Computed values

a mean-field microkinetic model on RPBE//rev-vdW-DF2 (worse than guessing on published processes) predicts that thermal NiSi$_2$ ALD on Si-terminated NiSi$_2$(111) with NiCl$_2$(tmeda) as the nickel precursor and SiH$_2$Cl$_2$ as the subsequent co-reactant (doses: 10 Pa for 2 s then 100 Pa for 10 s, with 5 s purges, tmeda: tetramethylethylenediamine) (remark: this model missed its lab check; growth from the precursor alone may be false; the model has no sink for the precursor's carbon, so any that stays limits growth; some by-products' volatility is assumed; the precursor may be bound too weakly, as this method favours another spin; saturation is unsure, as dense layers rebuild the surface; no growth of NiSi2; that may be false, as this functional puts deposition too far uphill) has a net GPC (Ni, 100 °C) of 0.00 atoms/nm² and a net GPC (Si, 100 °C) of 0.00 atoms/nm².